Calculated properties

When hexagonal ordered Mg7Al0.5Ga0.5 (P-6m2) is calculated with PET-MAD-S 1.6 (machine-learned potential), the E_f is 0.0 eV per atom.
When Au2IBr (I41md) is calculated with optB88-vdW (remark: doubtful: it includes the strain energy of another functional's geometry), the E_f is -0.2 eV per atom.
We ran GGA-PBEsol on hexagonal Na6SiSe (P-6m2) and found that its E_f is -0.3 eV per atom.
When monoclinic Ge4InBi3Te10 (Pm) is calculated with LAK (remark: doubtful: it includes the strain energy of another functional's geometry), the E_f is 0.0 eV per atom.
When orthorhombic TaTi2Co6 (C222) is calculated with r²SCAN, the E_f is 0.0 eV per atom.
We ran SevenNet-l3i5 (machine-learned potential) on orthorhombic Hf3NbO8 (Amm2) and found that its E_f is -3.2 eV per atom.
When tetragonal NaLaS2 (I41/amd) is calculated with GGA-PBE (remark: doubtful: it includes the strain energy of another functional's geometry), the E_f is -1.9 eV per atom.
When hexagonal RePd9 (P-6m2) is calculated with PET-OMat-S (machine-learned potential), the E_f is 0.0 eV per atom.